Calculated properties

[r2SCAN] strontium palladium copper germanide Sr2Pd4CuGe3 (P-4m2, tetragonal): absolute value of the nuclear quadrupole coupling constant of copper = 10.6 MHz, position of the highest-frequency peak in the copper NQR spectrum = 5.31 MHz
[r²SCAN+U+rVV10] RbCaCrCl6 (P-31c): absolute value of the nuclear quadrupole coupling constant of calcium = 1.41 MHz, position of the highest-frequency peak in the calcium NQR spectrum = 0.302 MHz, principal component of the electric field gradient at the chromium site = -0.134 ×10²¹ V/m², asymmetry parameter η of the Cr EFG tensor = 0.00, absolute value of the nuclear quadrupole coupling constant of chromium = 0.485 MHz, position of the highest-frequency peak in the chromium NQR spectrum = 0.243 MHz
[r2SCAN] Mg3CuAg2In3 intermetallic (P-62m, hexagonal): absolute value of the nuclear quadrupole coupling constant of indium = 125 MHz, position of the highest-frequency peak in the indium NQR spectrum = 20.8 MHz
[r2SCAN] hafnium tantalum silicide HfTa2Si (Cmcm, orthorhombic): absolute value of the nuclear quadrupole coupling constant of tantalum = 1203 MHz, position of the highest-frequency peak in the tantalum NQR spectrum = 246 MHz, principal component of the electric field gradient at the silicon site = 0.86 ×10²¹ V/m², asymmetry parameter η of the Si EFG tensor = 0.94
[r2SCAN] Tl3RuBr2F6 (C2/m): absolute value of the nuclear quadrupole coupling constant of bromine = 84.4 MHz, position of the highest-frequency peak in the bromine NQR spectrum = 42.4 MHz
[r2SCAN] Ti2Co2Pt intermetallic (P4/mbm, tetragonal): absolute value of the nuclear quadrupole coupling constant of cobalt = 21.6 MHz, position of the highest-frequency peak in the cobalt NQR spectrum = 4.62 MHz
[r2SCAN] N2 Pa1 Sb1 U1 (I4mm, tetragonal): absolute value of the nuclear quadrupole coupling constant of nitrogen = 0.287 MHz, position of the highest-frequency peak in the nitrogen NQR spectrum = 0.243 MHz
[r²SCAN+rVV10] As1 Mg1 Se3 (R-3, rhombohedral): absolute value of the nuclear quadrupole coupling constant of arsenic = 1.85 MHz, position of the highest-frequency peak in the arsenic NQR spectrum = 0.926 MHz, principal component of the electric field gradient at the selenium site = 50.7 ×10²¹ V/m², asymmetry parameter η of the Se EFG tensor = 0.06
[r2SCAN] ordered BaMg0.5Zn3.5 (P-4m2, tetragonal): absolute value of the nuclear quadrupole coupling constant of magnesium = 2.24 MHz, position of the highest-frequency peak in the magnesium NQR spectrum = 0.672 MHz
[r2SCAN] sodium technetium fluoride Na2TcF7 (C2/c, monoclinic): absolute value of the nuclear quadrupole coupling constant of technetium = 31.7 MHz, position of the highest-frequency peak in the technetium NQR spectrum = 5.17 MHz
[r²SCAN+rVV10] As1 Ba4 Bi1 O1 (Cmcm, orthorhombic): absolute value of the nuclear quadrupole coupling constant of arsenic = 36.0 MHz, position of the highest-frequency peak in the arsenic NQR spectrum = 20.1 MHz, principal component of the electric field gradient at the oxygen site = 4.12 ×10²¹ V/m², asymmetry parameter η of the O EFG tensor = 0.02, absolute value of the nuclear quadrupole coupling constant of oxygen = 2.55 MHz, position of the highest-frequency peak in the oxygen NQR spectrum = 0.765 MHz
[r2SCAN] La3CoZn (C2/m): absolute value of the nuclear quadrupole coupling constant of zinc = 6.64 MHz, position of the highest-frequency peak in the zinc NQR spectrum = 1.96 MHz
[r2SCAN] LaRuIn4 (Cmcm): absolute value of the nuclear quadrupole coupling constant of ruthenium = 37.7 MHz, position of the highest-frequency peak in the ruthenium NQR spectrum = 10.3 MHz
[r2SCAN] Ba2CaPt4In3 intermetallic (P-4m2, tetragonal): absolute value of the nuclear quadrupole coupling constant of calcium = 2.93 MHz, position of the highest-frequency peak in the calcium NQR spectrum = 0.627 MHz
[r2SCAN] double perovskite La2MgRhO6: absolute value of the nuclear quadrupole coupling constant of magnesium = 2.09 MHz, position of the highest-frequency peak in the magnesium NQR spectrum = 0.569 MHz, principal component of the electric field gradient at the rhodium site = -16.8 ×10²¹ V/m², asymmetry parameter η of the Rh EFG tensor = 0.10
[r2SCAN] Ta4Ni2N (Fd-3m): absolute value of the nuclear quadrupole coupling constant of nitrogen = 0.082 MHz, position of the highest-frequency peak in the nitrogen NQR spectrum = 0.061 MHz
[r2SCAN] As4 Ni1 Pd3 Ti1 Zr2 (Pm, monoclinic): absolute value of the nuclear quadrupole coupling constant of nickel = 7.22 MHz, position of the highest-frequency peak in the nickel NQR spectrum = 4.00 MHz
[r²SCAN+U] La2 Mg1 Mn1 O8 Sr2 (C2/m, monoclinic): absolute value of the nuclear quadrupole coupling constant of manganese = 37.0 MHz, position of the highest-frequency peak in the manganese NQR spectrum = 10.4 MHz
[r2SCAN] Ni1 O1 S1 Zn1 (P63mc, hexagonal): absolute value of the nuclear quadrupole coupling constant of nickel = 1.21 MHz, position of the highest-frequency peak in the nickel NQR spectrum = 0.661 MHz, principal component of the electric field gradient at the oxygen site = -0.63 ×10²¹ V/m², asymmetry parameter η of the O EFG tensor = 0.77, absolute value of the nuclear quadrupole coupling constant of oxygen = 0.390 MHz, position of the highest-frequency peak in the oxygen NQR spectrum = 0.107 MHz
[r2SCAN] ZrTiZn17 intermetallic (R3m, rhombohedral): absolute value of the nuclear quadrupole coupling constant of titanium = 7.96 MHz, position of the highest-frequency peak in the titanium NQR spectrum = 1.71 MHz
[r2SCAN] Br1 Hg1 La1 O2 (P21/m, monoclinic): absolute value of the nuclear quadrupole coupling constant of bromine = 73.7 MHz, position of the highest-frequency peak in the bromine NQR spectrum = 37.6 MHz
[r2SCAN] zinc aluminum sulfide ZnAl2S4 (I-4, tetragonal): absolute value of the nuclear quadrupole coupling constant of sulfur = 12.9 MHz, position of the highest-frequency peak in the sulfur NQR spectrum = 6.48 MHz
[r²SCAN+U+rVV10] magnesium chromium fluoride MgCr2F12 (P-1, triclinic): absolute value of the nuclear quadrupole coupling constant of chromium = 37.5 MHz, position of the highest-frequency peak in the chromium NQR spectrum = 20.1 MHz
[r2SCAN] Nb5ZnSb2 (I4/mcm): absolute value of the nuclear quadrupole coupling constant of antimony = 177 MHz, position of the highest-frequency peak in the antimony NQR spectrum = 52.2 MHz
[r2SCAN] Nb4Ru4Ir intermetallic (I4/mmm, tetragonal): absolute value of the nuclear quadrupole coupling constant of ruthenium = 34.5 MHz, position of the highest-frequency peak in the ruthenium NQR spectrum = 9.51 MHz
[r²SCAN+U] rubidium zinc cobalt fluoride Rb2ZnCoF6 (Fm-3m, cubic): absolute value of the nuclear quadrupole coupling constant of zinc = 0.198 MHz, position of the highest-frequency peak in the zinc NQR spectrum = 0.059 MHz, principal component of the electric field gradient at the cobalt site = 9.04 ×10²¹ V/m², asymmetry parameter η of the Co EFG tensor = 0.00, absolute value of the nuclear quadrupole coupling constant of cobalt = 91.9 MHz, position of the highest-frequency peak in the cobalt NQR spectrum = 19.7 MHz
[r²SCAN+rVV10] SrHfBi2 intermetallic (R-3m, rhombohedral): absolute value of the nuclear quadrupole coupling constant of hafnium = 503 MHz, position of the highest-frequency peak in the hafnium NQR spectrum = 108 MHz, principal component of the electric field gradient at the bismuth site = -7.40 ×10²¹ V/m², asymmetry parameter η of the Bi EFG tensor = 0.00, absolute value of the nuclear quadrupole coupling constant of bismuth = 75.5 MHz, position of the highest-frequency peak in the bismuth NQR spectrum = 12.6 MHz
[r2SCAN] SrAu12Al6 (R-3m): absolute value of the nuclear quadrupole coupling constant of aluminum = 3.69 MHz, position of the highest-frequency peak in the aluminum NQR spectrum = 1.03 MHz
[r2SCAN] Cu2Zn(SO3)2·2H2O (P21/c, monoclinic): absolute value of the nuclear quadrupole coupling constant of zinc = 15.3 MHz, position of the highest-frequency peak in the zinc NQR spectrum = 4.45 MHz, principal component of the electric field gradient at the sulfur site = -15.0 ×10²¹ V/m², asymmetry parameter η of the S EFG tensor = 0.04, absolute value of the nuclear quadrupole coupling constant of sulfur = 25.2 MHz, position of the highest-frequency peak in the sulfur NQR spectrum = 12.6 MHz
[r²SCAN+rVV10] Cs2PdBr2Cl2 (Cmmm): absolute value of the nuclear quadrupole coupling constant of bromine = 284 MHz, position of the highest-frequency peak in the bromine NQR spectrum = 143 MHz, principal component of the electric field gradient at the chlorine site = 17.8 ×10²¹ V/m², asymmetry parameter η of the Cl EFG tensor = 0.20, absolute value of the nuclear quadrupole coupling constant of chlorine = 35.2 MHz, position of the highest-frequency peak in the chlorine NQR spectrum = 17.7 MHz
[r²SCAN+U+rVV10] F6 Hg3 Mn1 O2 (P-3m1, trigonal): absolute value of the nuclear quadrupole coupling constant of oxygen = 6.50 MHz, position of the highest-frequency peak in the oxygen NQR spectrum = 1.95 MHz, principal component of the electric field gradient at the fluorine site = 14.0 ×10²¹ V/m², asymmetry parameter η of the F EFG tensor = 0.21
[r²SCAN+rVV10] C12H10Cl2N6S2Zn (C2/c, monoclinic): absolute value of the nuclear quadrupole coupling constant of sulfur = 33.5 MHz, position of the highest-frequency peak in the sulfur NQR spectrum = 16.8 MHz, principal component of the electric field gradient at the chlorine site = 10.3 ×10²¹ V/m², asymmetry parameter η of the Cl EFG tensor = 0.23, absolute value of the nuclear quadrupole coupling constant of chlorine = 20.4 MHz, position of the highest-frequency peak in the chlorine NQR spectrum = 10.3 MHz